DFT results

Calculations on As substituting for O in zinc oxide (neutral charge state with 1 unpaired electron) with GGA-PBEsol yield an As–Zn distance to the 2 nearest Zn neighbors of 2.30 Å, a separation between arsenic and its 3rd closest neighbouring zinc atom of 2.31 Å and a 4th shortest As–Zn interatomic distance of 2.34 Å.